First-principles data

| Crystal | Symmetry | Case | Functional | Remark | Result |
|---|---|---|---|---|---|
| rock salt SrS | - | S-site F (FS) | HSE06 hybrid DFT | - | transition level above valence band (+1/0) 3.39 eV; transition level below conduction band (+1/0) 0.05 eV |
| La<sub>6</sub>WO<sub>12</sub> | R-3, no. 148 | native W interstitial (W<sub>i</sub>) | HSE06 hybrid DFT | further charges may be stable | transition level above valence band (+6/+5) 2.19 eV; transition level below conduction band (+6/+5) 2.38 eV; transition level above valence band (+5/+4) 2.35 eV; transition level below conduction band (+5/+4) 2.22 eV; transition level above valence band (+4/+3) 2.99 eV; transition level below conduction band (+4/+3) 1.58 eV |